## alpha-AlF3 (01-12), 6-fold coordinated site, reaction Al(tfac)3* → Al vacancy + Al(tfac)3(g) (tfac = trifluoroacetylacetonate) at a top Al atom (originally bonded to 6 F), 1.92 nm² cell
RPBE//r²SCAN+rVV10 results
remark: not checked against measurements; a state may be metastable
etch product desorption energy: -0.49 eV

## fluorinated monoclinic ZrO2(-111), with 18.0 F per nm², reaction Zr(acnac)2* + 2 F* → Zr vacancy + ZrF2(acnac)2(g) (acnac = 4-iminopent-2-en-2-olate) at a top Zr atom (originally bonded to 6 F; already out on the surface, 6.4 Å from its lattice site), in a rebuilt form of the surface, 1.33 nm² cell
rev-vdW-DF2//r²SCAN+rVV10 results
remark: not checked against measurements; includes a rearrangement of the surface; the surface has many rebuilt forms, and lower ones may exist; the surface is metastable, as it has a lower form
etch product desorption energy: 3.32 eV